First-principles data

## InGa3P3Sb (Pm), neutral In-on-P antisite (next to 4 Ga), 32-atom cell, from the pure elements
GGA-PBEsol results
formation energy: 1.73 eV

## ordered Ga$_{0.6}$Al$_{0.4}$As$_{0.6}$Sb$_{0.4}$ (Imm2, orthorhombic), neutral native arsenic interstitial, 30-atom supercell, elemental reference states
PET-OMat-S (machine-learned potential) results
formation energy: 2.31 eV

## Nb$_{12}$Al$_3$Sn (Pmmm, orthorhombic), neutral niobium on the aluminum site (site 2 of 2), 32-atom supercell, elemental reference states
PET-OMat-S (machine-learned potential) results
formation energy: 0.46 eV

## Fe$_2$CoNi$_5$ (Pbam, orthorhombic), neutral nickel-site vacancy (site 3 of 3), 32-atom supercell, elemental reference states
r²SCAN results
formation energy: 2.01 eV

## ordered Cd$_{0.6}$Hg$_{0.4}$Te (Cm, monoclinic), neutral cadmium-site vacancy (site 2 of 3), 30-atom supercell, elemental reference states
r²SCAN results
remark: doubtful
formation energy: 2.54 eV

## Sr$_3$Rh$_2$Cu (R$\bar{3}$c, rhombohedral), neutral rhodium-site vacancy, 24-atom supercell, elemental reference states
HSE06 results
remark: doubtful: it includes the strain energy of another functional's geometry
formation energy: 0.59 eV

## ordered Hf$_{0.25}$Zr$_{0.25}$Ti$_{0.5}$Si$_2$ (Pm, monoclinic), neutral titanium-site vacancy (site 2 of 2), 24-atom supercell, elemental reference states
GGA-PBEsol results
formation energy: 3.23 eV

## beta-CsBiS$_2$, neutral cesium-site vacancy, 32-atom supercell, elemental reference states
HSE06 results
remark: doubtful: it includes the strain energy of another functional's geometry
formation energy: 3.71 eV

## TiRh$_6$Al$_5$ (Cmmm, orthorhombic), neutral aluminum-site vacancy (site 3 of 3), 36-atom supercell, elemental reference states
r2SCAN-L results
remark: doubtful: it includes the strain energy of another functional's geometry
formation energy: 1.69 eV

## CsNi2F6 (I41/amd), neutral F vacancy, 36-atom cell, from the pure elements
r²SCAN results
formation energy: 2.77 eV

## GaAl$_6$As$_7$ (I$\bar{4}$m2, tetragonal), neutral aluminum on the arsenic site (site 1 of 4), 28-atom supercell, elemental reference states
r²SCAN results
formation energy: 3.42 eV

## V5Au (Cmmm), neutral V-on-Au antisite, 24-atom cell, Au-rich
GGA-PBEsol results
formation energy: 0.02 eV

## CaPd$_2$Sn (Pmmn, orthorhombic), neutral palladium on the tin site, 32-atom supercell, elemental reference states
optB88-vdW results
remark: doubtful: it includes the strain energy of another functional's geometry
formation energy: 0.88 eV

## BaMg$_6$Sn$_2$ (P4/mmm, tetragonal), neutral tin-site vacancy, 36-atom supercell, elemental reference states
rev-vdW-DF2 results
remark: doubtful: it includes the strain energy of another functional's geometry
formation energy: 1.41 eV

## Ca$_3$CrN$_3$ (Cmcm, orthorhombic), neutral nitrogen-site vacancy (site 2 of 2), 28-atom supercell, elemental reference states
r2SCAN+rVV10 results
remark: doubtful: it includes the strain energy of another functional's geometry
formation energy: 3.76 eV

## LaPdAuSn2 (P4/nmm), neutral Sn-on-Pd antisite, 30-atom cell, from the pure elements
GGA-PBEsol results
formation energy: 1.67 eV